Simulation summary

## single-layer GeSe with the SnS-type structure, at -2% strain along the zigzag axis with the other axis held, in a form with no polar shift, on the polar form's lattice
HSE06 on r²SCAN+rVV10 geometries results
remark: not checked against measurements
energy relative to the polar form: 531.43 meV per 4-atom cell

## single-layer GeS with the SnS-type structure, at +4% strain along the armchair axis with the other axis held, in a form with no polar shift, on the polar form's lattice
DFT-r2SCAN results
remark: not checked against measurements
energy relative to the polar form: 1244.11 meV per 4-atom cell